Task: estimate the DFT-PBE result for a neutral zinc antisite on the silicon site (Zn_Si) in monoclinic zinc metasilicate (space group C2/m) (30-atom cell, from the pure elements).
Answer: formation energy 7.38 eV

Q: What does optB88-vdW give for a nanosheet of trigonal Ga2SeS (space group P-3m1) (1 layer) (remark: doubtful)?
A: The ionization energy is 6.44 eV.

Q: What does DFT-PBEsol give for orthorhombic HgAgTeI (space group Pmma) (remark: doubtful)?
A: The hole mass (harmonic mean over directions) is 1.025 m_e.

Q: What does DFT-PBE give for a neutral zinc monovacancy (V_Zn) in trigonal ZnMg2O3 (space group P-3m1) (24-atom cell)?
A: The computed widest gap near the Fermi level is 3.486 eV and the computed gap between filled and empty levels is 0.000 eV.